Calculated properties

At the MACE-MPA-0 (machine-learned potential) level, TiVNiSi$_3$ (space group Amm2) shows a formation energy per atom of -0.47 eV/atom.
According to DFT-HSE06, Fe5Zn4Si (space group P4/mmm) (remark: doubtful: it includes the strain energy of another functional's geometry) has a formation energy per atom of 0.12 eV/atom.
According to DFT-HSE06, LaY4 (space group I4/m) has a formation energy per atom of 0.06 eV/atom.
According to TM, Ti$_4$SnC$_2$Se (space group P$\bar{6}$m2) has a formation energy per atom of -1.03 eV/atom.